First-principles data

formula	symmetry	case	method	remark	result
NbRuAl intermetallic	Amm2, #38	-	SCAN	-	DOS within ~0.4 eV of EF 0.823 states/eV per atom
Ag₅Pd₅Sn₂ intermetallic	Pmm2, #25	Pmm2 order with 58% unlike pairs	vdW-DF3-opt2	-	DOS within ~0.4 eV of EF 0.365 states/eV per atom
HgInGa4Se8	P-42m	-	HSE06 hybrid DFT	-	DOS within ~0.4 eV of EF 0.237 states/eV per atom
Ta₂RhAuCo₂Cd₂	P4̄m2, #115	+2% biaxial strain in the (110) plane	BEEF-vdW	-	DOS within ~0.4 eV of EF 0.618 states/eV per atom; spin polarisation in the vicinity of the Fermi level 1.01 %; largest local magnetic moment (spin contribution) 1.115 μ_B
VSn₃SSe₇	P3m1, #156	-	r2SCAN+D3(BJ)	-	DOS within ~0.4 eV of EF 0.237 states/eV per atom; spin polarisation in the vicinity of the Fermi level 70.20 %; largest local magnetic moment (spin contribution) 1.588 μ_B
lanthanum yttrium antimonide LaY₅Sb₆	C2/m, #12	+4.5% shear strain between [100] and [010]	LDA (VWN)	-	DOS within ~0.4 eV of EF 0.176 states/eV per atom
scandium indium tin selenide Sc₃In₃SnSe₈	R3̄m, #166	at 4 GPa	r2SCAN meta-GGA	-	DOS within ~0.4 eV of EF 0.228 states/eV per atom
Cd₃Hg₃Se₅Te	C2/m, #12	on the lattice of Zn3Hg3Se5Te	BLYP	-	DOS within ~0.4 eV of EF 0.324 states/eV per atom
Sb₁₀Te₃	R3̄m, #166	-	DFT-LDA	-	DOS within ~0.4 eV of EF 0.181 states/eV per atom
CuAuLi8	I41/a	+1% biaxial strain in the (001) plane	WC	-	DOS within ~0.4 eV of EF 0.372 states/eV per atom
Ag₃CoCu₆Al₂ intermetallic	Cm, #8	on the lattice of Ru3CoCu6Al2	DFT (PBEsol)	-	DOS within ~0.4 eV of EF 0.483 states/eV per atom; spin polarisation in the vicinity of the Fermi level -33.01 %; largest local magnetic moment (spin contribution) 1.401 μ_B
NbW3S4Se4	P-6m2	-1% biaxial strain in the (0001) plane	TM	-	DOS within ~0.4 eV of EF 0.238 states/eV per atom
vanadium tin oxide VSnO₄	I4₁md, #109	spins parallel	DFT-LDA	doubtful: the cell isn't fully relaxed	DOS within ~0.4 eV of EF 0.356 states/eV per atom; spin polarisation in the vicinity of the Fermi level 87.44 %; largest local magnetic moment (spin contribution) 0.930 μ_B
zirconium niobium tungsten selenide ZrNb₂WSe₈	Pmm2, #25	-	r2SCAN+D3(BJ)	-	DOS within ~0.4 eV of EF 0.525 states/eV per atom
iron gallium silicide Fe₃Ga₂Si₄	Cmcm, #63	-	r2SCAN+rVV10	-	DOS within ~0.4 eV of EF 0.311 states/eV per atom
chromium carbide Cr₂C	Fddd, #70	-3% biaxial strain in the (001) plane	r2SCAN meta-GGA	-	DOS within ~0.4 eV of EF 0.696 states/eV per atom; mean in-plane stress σ∥ (positive = tensile) -22.22 GPa